Computed values

r²SCAN+rVV10 shifted to the HSE06 gap gives SnSeS (space group P63mc, hexagonal) a refractive index at long wavelengths of 2.83, an electronic permittivity of 7.99, a refractive index at 589 nm of 3.22, a birefringence at long wavelengths of 0.123, a birefringence at 589 nm of 0.082 and an onset of direct absorption at 1 per μm of 2.18 eV. r²SCAN predicts that intermetallic SrPtSn (space group C2/m, monoclinic) has a reflectance (450 nm) of 38 %, a reflectance (550 nm) of 48 %, a reflectance (633 nm) of 54 % and a reflectance (650 nm) of 55 %. r²SCAN gives Zr2Be2Al (space group P4/mbm) a permittivity at 633 nm (ε1) of 0.64 and a permittivity at 633 nm (ε2) of 26. r²SCAN shifted to the HSE06 gap predicts that the europium yttrium tantalum oxide Eu2YTaO7 (space group Cmcm, orthorhombic) has a refractive index at long wavelengths of 1.99, an electronic permittivity of 3.98, a refractive index at 589 nm of 2.04, a birefringence at long wavelengths of 0.110, a birefringence at 589 nm of 0.134 and a Abbe number of 27. r²SCAN predicts that Nb2Fe3Zn (space group R-3m) has a mean Bader basin volume (Nb) of 15.4 Å³, a mean Bader basin volume (Fe) of 13.1 Å³ and a mean Bader basin volume (Zn) of 12.8 Å³. r²SCAN+rVV10 gives the sodium americium antimonide Na3AmSb2 (space group P-3m1, trigonal) a states at the Fermi level of 0.45 per eV per atom. r²SCAN+rVV10 gives C22H14Cl2O (space group Pc, monoclinic) an electron density of states mass of 5.8 m_e, an effective density of conduction states at 300 K of 3.5e+20 per cm³, a distance to the next conduction band of 0.00 eV, a hole mass of 2.3 m_e, a hole density of states mass of 5.1 m_e and an effective density of valence states at 300 K of 2.9e+20 per cm³. r²SCAN gives intermetallic SrLa2Zn6 (space group P6/mmm, hexagonal) a permittivity at 633 nm (ε1) of -8.9 and a permittivity at 633 nm (ε2) of 11. In the lab, Ag2Cr2O7 (P-1) shows a density of 4.74 g/cm³ (triclinic). r²SCAN predicts that the silver chromium oxide Ag2Cr2O7 (space group P-1, triclinic) has an energy above hull of 0.0 meV/atom, a cohesive energy of 4.34 eV/atom and a density of 4.91 g/cm³. r²SCAN predicts that Y3IrPtAl2Sn2 (space group Amm2, orthorhombic) has a mean interband ε2 from 800 to 2500 nm of 24. r²SCAN+U gives the silver chromium fluoride AgCrF6 (space group P-1, triclinic) an effective density of valence states at 300 K of 3.3e+20 per cm³, a distance to the next valence band of its spin of 0.18 eV and a distance to the valence top of the other spin of 0.40 eV. r²SCAN predicts that intermetallic NbNiCu (space group P-6m2, hexagonal) has an elastic constant (C11) of 316 GPa, an elastic constant (C12) of 178 GPa, an elastic constant (C13) of 114 GPa, an elastic constant (C33) of 350 GPa and an elastic constant (C44) of 50.6 GPa. r²SCAN predicts that Li4O(CO3) (space group Cm, monoclinic) has an electron mass (at 17° from a) of 0.93 m_e, an electron mass (along b) of 1.0 m_e and an electron mass (at 17° from the normal to the ab plane) of 1.6 m_e. r²SCAN predicts that the scandium nickel silicide Sc3Ni2Si4 (space group Pnma, orthorhombic) has a states at the Fermi level per eV per atom of its element (Sc 3d) of 0.53, a states at the Fermi level per eV per atom of its element (Ni 3d) of 0.39 and a states at the Fermi level per eV per atom of its element (Si 3p) of 0.18. r²SCAN predicts that the barium rhodium indium germanide BaRhInGe (space group P4/nmm, tetragonal) has a wavelength (dip in reflectance) of 520 nm and a reflectance (dip in reflectance) of 43 %. r²SCAN gives LuB6O9(OH)3 (space group R3c, rhombohedral) a hole mass (in the ab plane) of 11 m_e and a hole mass (along c) of 7.5 m_e.